Computed values

* silver magnesium aluminum selenide AgMg<sub>2</sub>AlSe<sub>4</sub> (I-42m, #121): PET-OMAD-S (machine-learned potential) formation energy -0.89 eV/atom
* Hf<sub>3</sub>NbRu<sub>2</sub> intermetallic (I-4m2, #119): DFT (PBEsol) formation energy -0.39 eV/atom
* francium barium chloride Fr<sub>2</sub>BaCl<sub>4</sub> (I4/mmm, #139): DFT (r2SCAN) formation energy -2.45 eV/atom
* Nb<sub>5</sub>Ru intermetallic (P4/mmm, #123): hybrid DFT (HSE06) (remark: doubtful: it includes the strain energy of another functional's geometry) formation energy -0.19 eV/atom
* LuNaKCsF<sub>6</sub> (I-4, #82): r²SCAN+SOC formation energy -3.57 eV/atom
* magnesium lead tin telluride MgPbSn<sub>2</sub>Te<sub>4</sub> (P2/m, #10): DFT (r2SCAN) formation energy -0.47 eV/atom
* AuPt2Zn (I-4m2): DFT (r2SCAN) formation energy -0.21 eV/atom
* V2MoRh (P4/mmm): hybrid DFT (HSE06) formation energy -0.29 eV/atom
* Hg<sub>4</sub>BeSTe<sub>4</sub> (Imm2, #44): PET-MAD-S 1.6 (machine-learned potential) formation energy -0.25 eV/atom
* CoB (I41/amd): DFT (LDA) formation energy -0.44 eV/atom
* ZnHg<sub>2</sub>SSe<sub>2</sub> (Imm2, #44): DFT (PBEsol) formation energy -0.36 eV/atom
* CsCl-type CoSi (Pm-3m): DFT (r2SCAN) formation energy -0.34 eV/atom [measured: CoSi (FeSi type, P213): formation enthalpy -24 kcal/mol]
* Th<sub>4</sub>N<sub>4</sub>I<sub>3</sub>Br (I4mm, #107): r²SCAN+SOC formation energy -2.15 eV/atom
* strontium palladium phosphide SrPdP (P6<sub>3</sub>/mmc, #194): r²SCAN+SOC formation energy -1.12 eV/atom
* NaTl2InBr4 (P2/m): PET-MAD-S 1.6 (machine-learned potential) formation energy -1.20 eV/atom
* Hf<sub>4</sub>Nb<sub>4</sub>InGa intermetallic (Cmmm, #65): DFT (PBEsol) formation energy -0.17 eV/atom